4H-SiC (space group P6_3mc), initialized in form 1 of P63mc; SevenNet-0+D3(BJ) (machine-learned potential); energy relative to the R3m structure 0.54 meV/atom